Simulation summary

rev-vdW-DF2 run on anticotunnite Li2O, (001) slab, thickness t = 8.7 Å finished: ionization potential (IP) = 4.05 eV
PET-OMAD-S (machine-learned potential) run on Nb4W3Mo4 (C2/m, #12) finished: bulk modulus B0 = 228 GPa
PBEsol run on Sr2HfS4 (Pbam), (100) surface, 14.6 Å film finished: ionization potential (IP) = 5.06 eV
SevenNet-l3i5 (machine-learned potential) run on CrZr2TaC4 (Cmmm, #65), neutral C vacancy (V_C) (next to 1 Cr, 1 Ta and 4 Zr), pure-element reservoirs, 32-atom supercell finished: defect formation enthalpy ΔHf = 0.63 eV